Calculated properties

AlTiTaO6 (space group P321); r2SCAN; net magnetization: 0.0 μB/atom
GaAlZrO5 (space group P-1), spin polarisation off; r²SCAN+U; formation energy from the elements: -3.1 eV per atom
InAl2TiO6 (space group Pna2_1); r²SCAN+U; formation energy from the elements: -2.9 eV per atom
LiFe6Ge4 (02-21) (space group R-3m); r2SCAN; surface energy σ: 1.4 J/m^2
TiSO4 (space group P-42m); r²SCAN+U+rVV10; density ρ: 2.68 g/cm³; E_compound − E_competing phases: 113 meV/atom
LaGaAl (10-15) (space group P3m1); r2SCAN; surface energy σ: 1.0 J/m^2
Fe3Co3N2 (space group P321); r2SCAN; modulus of rigidity: 85 GPa; E-modulus: 222 GPa
ScIn2N3 (space group I4/mmm); r2SCAN; volume: 12 Å3/atom
CsLiMgH4 (space group Cm); r2SCAN; net magnetization: 0.0 μB/atom
Al3CrO6 (0001) (space group P-31c); r²SCAN+U; ionisation energy: 5.9 eV
Mn3FeC (space group Pm-3m); r2SCAN; density ρ: 6.36 g/cm³; E_compound − E_competing phases: 125 meV/atom; cohesive energy: 4.33 eV per atom; density of states at the Fermi level: 0.68 per eV per atom
ThZr3Pt4 (space group Pmma); r2SCAN; net magnetization: 0.0 μB/atom
MnS2 (space group P-3m1); r²SCAN+rVV10; site magnetic moment (max.): 2.92 Bohr magnetons; magnetisation μ0M: 0.00 T; energy by which FM order is favored over the best competing order: -1 meV per magnetic atom; vs expt.: MnS2 (Pa-3): ordered moment 5 μB (for Mn, 4.2 K)
Mn2FeAlO6 (space group R3); r²SCAN+U (remark: the magnetic order is undecided); site magnetic moment (max.): 4.07 Bohr magnetons; magnetisation μ0M: 0.00 T; energy by which FM order is favored over the best competing order: -45 meV per magnetic atom
NaTcO(AsO4) (space group Pna2_1); r2SCAN; theoretical energy band gap: 1.6 eV
AgInO(AsO4) (space group P-1); r2SCAN; formation energy from the elements: -1.2 eV per atom
Zr3Co5Ni16 (space group P-43m); r2SCAN; net magnetization: 0.6 μB/atom
MgFeInO4 (space group P2/m); r²SCAN+U; net magnetization: 0.0 μB/atom
Ca2PN3 (space group Cmce); r2SCAN; modulus of rigidity: 77 GPa; E-modulus: 192 GPa
LiTi2S3Cl3 (space group P-31m); rev-vdW-DF2; net magnetization: 0.0 μB/atom
Ni7IrTa4Te8 (space group Cm); r²SCAN+rVV10; net magnetization: 0.0 μB/atom
Fe5Co4Sn (space group R-3m); r2SCAN; site magnetic moment (max.): 3.00 Bohr magnetons; magnetisation μ0M: 1.93 T; absolute DOS spin polarization at EF: 18 %; energy by which FM order is favored over the best competing order: 44 meV per magnetic atom
Hf2W5Zn (space group P4/mmm); a learned potential, on a structure that the potential relaxed and DFT didn't; equilibrium volume V0 from ML force field relaxation only (no DFT relaxation): 16.97 Å3/atom; MLIP formation energy (MLIP-relaxed structure, no DFT relaxation): -0.047 eV per atom; MLIP energy above competing phases (MLIP-relaxed structure, no DFT relaxation): 77 meV/atom
Ni2TaSi (space group Imm2); r2SCAN; formation energy from the elements: -0.6 eV per atom
TiWFe3Be (space group P6_3mc); r2SCAN; site magnetic moment (max.): 2.07 Bohr magnetons; magnetisation μ0M: 0.00 T; absolute DOS spin polarization at EF: 0.00 %; energy by which FM order is favored over the best competing order: -23 meV per magnetic atom
MgInSiN3 (space group P6_1); r2SCAN; net magnetization: 0.0 μB/atom
TiCoNi2Sb4 (space group R-3m); r²SCAN+rVV10; density ρ: 7.74 g/cm³; E_compound − E_competing phases: 72 meV/atom; cohesive energy: 4.19 eV per atom; density of states at the Fermi level: 0.30 per eV per atom
Co2B (space group P6_222); r2SCAN; magnetic polarization (J = μ_0M) from r2SCAN: 1.23 T
CrCo6Ga (space group Fm-3m); r2SCAN; site magnetic moment (max.): 3.04 Bohr magnetons; magnetisation μ0M: 0.69 T; absolute DOS spin polarization at EF: 79 %; energy by which FM order is favored over the best competing order: -37.9 meV per magnetic atom
Co7B (space group Im-3m); r2SCAN; modulus of rigidity: 97 GPa; E-modulus: 254 GPa
BaTaCu2As3 (space group C2); r2SCAN; formation energy from the elements: -0.6 eV per atom
BeAl2C2 (space group P-3m1); r2SCAN; net magnetization: 0.0 μB/atom